Calculated properties

compound; case; functional; remark; result
dried amorphous SiO₂ surface exposing strained Si sites (free OH density 1.4 nm⁻²); MoOCl4 adsorbed, 10 Pa gas pressure, 1.45 nm² cell; transition-state theory on HSE06-D3(BJ)//r²SCAN+rVV10; "not checked against measurements; one patch of a glass that a learned potential made; the slab has a lower form"; lg θeq for molecular adsorption at 250 °C, with no reactions considered -5.4
amorphous Si₃N₄ surface with 4.3 NH₂ nm⁻² and 4.3 NH nm⁻²; "RuO4 adsorbed on a full inhibitor layer of octylphosphonic acid (bound by OctPO3H2 + NH2* → PC8H18O3* + NH3; 4.3 per nm²), less one molecule per cell,, 10 Pa gas pressure, 1.16 nm² cell"; transition-state theory on HSE06-D3(BJ)//r²SCAN+rVV10; "not checked against measurements; one patch of a glass that a learned potential made; the reference layer relaxed to a lower form; the slab has a lower form; with estimated vibrations"; lg θeq for molecular adsorption at 250 °C, with no reactions considered -8.7
bare Ru(0001) surface; "HfCl4 adsorbed on a full inhibitor layer of 2,2,6,6-tetramethyl-3,5-heptanedione (enol) (bound by Hthd → C11H19O2* + ½ H2; 1.9 per nm²), less one molecule per cell,, 10 Pa gas pressure, 1.57 nm² cell"; transition-state theory on rev-vdW-DF2//r²SCAN+rVV10; "not checked against measurements; with estimated vibrations"; lg θeq for molecular adsorption at 250 °C, with no reactions considered 0.0
bare W(110) surface; "MoCl5 adsorbed on a full inhibitor layer of 2,2,6,6-tetramethyl-3,5-heptanedione (enol) (bound by Hthd → C11H19O2* + ½ H2; 1.3 per nm²), 10 Pa gas pressure, 1.48 nm² cell"; transition-state theory on r²SCAN+rVV10; "not checked against measurements; with estimated vibrations"; lg θeq for molecular adsorption at 400 °C, with no reactions considered 0.0